Formula & Space group & Case & Method & Remark & Result \\
\hline
zinc-blende InAs & F-43m & Be on In's site, charge -1, no free-carrier scattering, 1e20 defects/cm³ & r2SCAN + T-matrix and Boltzmann transport & this method missed its lab check on dopants that give free carriers; the defect's scattering is probably a little low; the host's gap nearly or wholly closes in this functional & lattice thermal conductivity at room temperature with a boundary scattering length of 20 nm 2.73 W/mK; lattice thermal conductivity at room temperature with a boundary scattering length of 100 nm 5.57 W/mK; lattice thermal conductivity at room temperature with a boundary scattering length of 1000 nm 11.0 W/mK \\
3C-SiC & - & $\mathrm{Y_{Si}}$ center, charge -1, no free-carrier scattering, 1e20 defects/cm³ & r2SCAN + T-matrix and Boltzmann transport & this method missed its lab check on dopants that give free carriers; the defect's scattering is probably a little low; may not be converged in the phonon mesh & κ$_{lat}$ at room temperature with the defect modeled as a pure force-constant perturbation 247 W/mK \\
zinc blende GaP & F$\bar{4}$3m & $\mathrm{Mo_{Ga}}$ center, charge -1, no free-carrier scattering, 1e20 defects/cm³ & PBEsol (partly with r2SCAN force constants) + T-matrix and Boltzmann transport & the same calculation in r2SCAN missed its lab check on dopants that give free carriers; from a small supercell, whose images affect the defect strongly & lattice thermal conductivity at room temperature with defect scattering from the mass difference only 75.4 W/mK \\
ZnInGaO$_{4}$ & R3m & $\mathrm{H_{i}}$ center, ordered model, charge +1, no free-carrier scattering, 1e20 defects/cm³, averaged over directions & HSE06 (partly with r2SCAN force constants) + T-matrix and Boltzmann transport & the same calculation in r2SCAN missed its lab check on dopants that give free carriers; the defect's scattering is probably a little low; the real, disordered material conducts heat much less well; rough, as an atom is too loosely held to be harmonic & lattice thermal conductivity at room temperature with a boundary scattering length of 20 nm 4.98 W/mK; lattice thermal conductivity at room temperature with a boundary scattering length of 100 nm 8.10 W/mK; lattice thermal conductivity at room temperature with a boundary scattering length of 1000 nm 13.1 W/mK \\
alpha-GaN & - & $\mathrm{Zr_{Ga}}$ center, charge +1, no free-carrier scattering, 1e20 defects/cm³, averaged over directions & r2SCAN + T-matrix and Boltzmann transport & this method missed its lab check on dopants that give free carriers & lattice thermal conductivity at room temperature with defect scattering from the mass difference only 211 W/mK \\
β-Si$_{3}$N$_{4}$ & - & $\mathrm{Zn_{i}}$ center, charge +2, no free-carrier scattering, 1e20 defects/cm³, averaged over directions & r2SCAN + T-matrix and Boltzmann transport & this method missed its lab check on dopants that give free carriers; the defect's scattering is probably a little low; this method makes the pure crystal's conductivity far too high; rough, as an atom is too loosely held to be harmonic & lattice thermal conductivity at room temperature with defect scattering from force-constant changes only (defect mass neglected) 150 W/mK \\
zinc-blende AlP & F-43m & B on P's site, charge -2, no free-carrier scattering, 1e20 defects/cm³ & r2SCAN + T-matrix and Boltzmann transport & this method missed its lab check on dopants that give free carriers; the defect's scattering is probably a little low & κ$_{lat}$ at room temperature with the defect modeled as a pure force-constant perturbation 89.5 W/mK \\
wurtzite AlN & P6$_{3}$mc & $\mathrm{Ta_{Al}}$ center, charge +2, no free-carrier scattering, 1e20 defects/cm³ & r2SCAN + T-matrix and Boltzmann transport & this method missed its lab check on dopants that give free carriers; the defect's scattering is probably a little low & lattice thermal conductivity perpendicular to the c axis at room temperature 103 W/mK; lattice thermal conductivity along the c axis at room temperature 106 W/mK \\
cubic BAs & F-43m & interstitial Li, charge +1, no free-carrier scattering & HSE06 (partly with r2SCAN force constants) + T-matrix and Boltzmann transport & the same calculation in r2SCAN missed its lab check on dopants that give free carriers & κ$_{lat}$(300 K) at a defect concentration of 1×10¹⁷ cm⁻³ 1610 W/mK; lattice thermal conductivity κ$_{L}$ (300 K, 1e18 defects/cm³) 1510 W/mK; lattice thermal conductivity (LTC) with 1 × 10^19 defects/cm^3 at room temperature 982 W/mK; lattice thermal conductivity at room temperature for a defect concentration of 1 × 10²⁰ cm⁻³ 347 W/mK; lattice thermal conductivity κ$_{L}$ (300 K, 1e21 defects/cm³) 128 W/mK \\
alpha-Ga$_{2}$O$_{3}$ & R$\bar{3}$c & $\mathrm{Ta_{Ga}}$ center, charge +2, no free-carrier scattering, 1e20 defects/cm³ & r2SCAN + T-matrix and Boltzmann transport & this method missed its lab check on dopants that give free carriers; the defect's scattering is probably a little low & lattice thermal conductivity perpendicular to the c axis at room temperature 12.8 W/mK; lattice thermal conductivity along the c axis at room temperature 13.8 W/mK \\
zinc blende AlAs & F$\bar{4}$3m & $\mathrm{Zr_{Al}}$ center, charge +1, no free-carrier scattering, 1e20 defects/cm³ & r2SCAN + T-matrix and Boltzmann transport & this method missed its lab check on dopants that give free carriers; the defect's scattering is probably a little low & κ$_{lat}$ at room temperature with the defect modeled as a pure force-constant perturbation 39.4 W/mK \\
monoclinic HfO$_{2}$ & P2$_{1}$/c & $\mathrm{Ti_{Hf}}$ center, neutral, averaged over directions & PBEsol (partly with r2SCAN force constants) + T-matrix and Boltzmann transport & the same calculation in r2SCAN missed its lab check; the host's anharmonic force constants fit less well than usual & κ$_{lat}$(300 K) at a defect concentration of 1×10¹⁷ cm⁻³ 13.1 W/mK; lattice thermal conductivity κ$_{L}$ (300 K, 1e18 defects/cm³) 13.1 W/mK; lattice thermal conductivity (LTC) with 1 × 10^19 defects/cm^3 at room temperature 13.0 W/mK; lattice thermal conductivity at room temperature for a defect concentration of 1 × 10²⁰ cm⁻³ 12.3 W/mK; lattice thermal conductivity κ$_{L}$ (300 K, 1e21 defects/cm³) 8.66 W/mK \\
tetragonal rutile SnO$_{2}$ & - & $\mathrm{Na_{Sn}}$ center, charge -3, no free-carrier scattering, 1e20 defects/cm³ & PBEsol (partly with r2SCAN force constants) + T-matrix and Boltzmann transport & the same calculation in r2SCAN missed its lab check on dopants that give free carriers; the defect's scattering is probably a little low; the change in the bonds probably reaches beyond the atoms calculated & lattice thermal conductivity perpendicular to the c axis at room temperature 24.1 W/mK; lattice thermal conductivity along the c axis at room temperature 32.5 W/mK \\
α-Al2O3 & R-3c & interstitial Li, charge +1, no free-carrier scattering, 1e20 defects/cm³ & PBEsol (partly with r2SCAN force constants) + T-matrix and Boltzmann transport & the same calculation in r2SCAN missed its lab check on dopants that give free carriers; the defect's scattering is probably a little low & lattice thermal conductivity perpendicular to the c axis at room temperature 33.5 W/mK; lattice thermal conductivity along the c axis at room temperature 33.8 W/mK \\
zinc-blende boron nitride & - & substitutional Zn impurity at the B site, charge -1, defect conc. 1E20 cm-3, w/o free-carrier scattering & PBEsol (partly with r2SCAN force constants) + T-matrix and Boltzmann transport & the same calculation in r2SCAN missed its lab check on dopants that give free carriers; the defect's scattering is probably a little low & lattice thermal conductivity at room temperature with a boundary scattering length of 20 nm 57.6 W/mK; lattice thermal conductivity at room temperature with a boundary scattering length of 100 nm 140 W/mK; lattice thermal conductivity at room temperature with a boundary scattering length of 1000 nm 237 W/mK \\
diamond (C) & - & $\mathrm{F_{C}}$ center, charge +2, 1 unpaired electron, no free-carrier scattering, 1e20 defects/cm³ & r2SCAN + T-matrix and Boltzmann transport & this method missed its lab check on dopants that give free carriers; leaves out scattering by the defect's spin or reorientation & lattice thermal conductivity at room temperature with a boundary scattering length of 20 nm 61.1 W/mK; lattice thermal conductivity at room temperature with a boundary scattering length of 100 nm 159 W/mK; lattice thermal conductivity at room temperature with a boundary scattering length of 1000 nm 309 W/mK \\
zinc blende GeSi & F$\bar{4}$3m & $\mathrm{Zn_{Ge}}$ center, ordered model, charge -2, no free-carrier scattering & PBEsol (partly with r2SCAN force constants) + T-matrix and Boltzmann transport & the same calculation in r2SCAN missed its lab check on dopants that give free carriers; the real, disordered material conducts heat much less well & κ$_{lat}$(300 K) at a defect concentration of 1×10¹⁷ cm⁻³ 109 W/mK; lattice thermal conductivity κ$_{L}$ (300 K, 1e18 defects/cm³) 108 W/mK; lattice thermal conductivity (LTC) with 1 × 10^19 defects/cm^3 at room temperature 103 W/mK; lattice thermal conductivity at room temperature for a defect concentration of 1 × 10²⁰ cm⁻³ 75.4 W/mK; lattice thermal conductivity κ$_{L}$ (300 K, 1e21 defects/cm³) 35.5 W/mK \\
zinc-blende InP & F-43m & F on P's site, charge +2, F relaxed off the site, no free-carrier scattering, 1e20 defects/cm³ & HSE06 (partly with r2SCAN force constants) + T-matrix and Boltzmann transport & the same calculation in r2SCAN missed its lab check on dopants that give free carriers; rough, as a distortion around the defect is nearly unstable & lattice thermal conductivity at room temperature with defect scattering from the mass difference only 70.0 W/mK \\
AlSb & F$\bar{4}$3m & $\mathrm{Sn_{Al}}$ center, charge +1, no free-carrier scattering & r2SCAN + T-matrix and Boltzmann transport & this method missed its lab check on dopants that give free carriers; the defect's scattering is probably a little low & κ$_{lat}$(300 K) at a defect concentration of 1×10¹⁷ cm⁻³ 62.7 W/mK; lattice thermal conductivity κ$_{L}$ (300 K, 1e18 defects/cm³) 61.7 W/mK; lattice thermal conductivity (LTC) with 1 × 10^19 defects/cm^3 at room temperature 54.2 W/mK; lattice thermal conductivity at room temperature for a defect concentration of 1 × 10²⁰ cm⁻³ 31.1 W/mK; lattice thermal conductivity κ$_{L}$ (300 K, 1e21 defects/cm³) 11.7 W/mK \\
zinc blende BP & - & $\mathrm{Mg_{i}}$ center, charge +2, no free-carrier scattering, 1e20 defects/cm³ & PBEsol (partly with r2SCAN force constants) + T-matrix and Boltzmann transport & the same calculation in r2SCAN missed its lab check on dopants that give free carriers; from a small supercell, whose images affect the defect strongly & lattice thermal conductivity at room temperature with defect scattering from force-constant changes only (defect mass neglected) 295 W/mK \\
bixbyite In2O3 & Ia-3 & interstitial F, charge -1, no free-carrier scattering, 1e20 defects/cm³ & r2SCAN + T-matrix and Boltzmann transport & this method missed its lab check on dopants that give free carriers; the defect's scattering is probably a little low & lattice thermal conductivity at room temperature with a boundary scattering length of 20 nm 3.63 W/mK; lattice thermal conductivity at room temperature with a boundary scattering length of 100 nm 6.02 W/mK; lattice thermal conductivity at room temperature with a boundary scattering length of 1000 nm 10.1 W/mK \\